Simulation summary

| compound | symmetry | system | method | longitudinal elastic modulus (AMSET input) [GPa] |
|---|---|---|---|---|
| alpha-GeSe | Pnma | temperature: 300, carriers: holes, doping: 19 | strained cells' stresses (r2SCAN+rVV10) | 56 |
| orthorhombic Ag₃SbS₄ | Pmn2₁ | temperature: 300, carriers: electrons, doping: 19 | DFT-r2SCAN | 66 |
| triclinic ordered Hf₀.₅Ti₀.₅O₂ | P1̄ | temperature: 300, carriers: electrons, doping: 19 | DFT-r2SCAN | 283 |
| chalcopyrite BeGeAs₂ | - | temperature: 300, carriers: electrons, doping: 19 | DFT-r2SCAN | 152 |
| monoclinic Pb₂Ti₃O₈ | C2/m | temperature: 300, carriers: electrons, doping: 19 | strained cells' stresses (r2SCAN+rVV10) | 149 |
| zinc-blende MgSe | F-43m | temperature: 300, carriers: electrons, doping: 19 | DFT-r2SCAN | 74 |
| orthorhombic GeSeS | I2₁2₁2₁ | temperature: 300, carriers: holes, doping: 19 | strained cells' stresses (r2SCAN+rVV10) | 46 |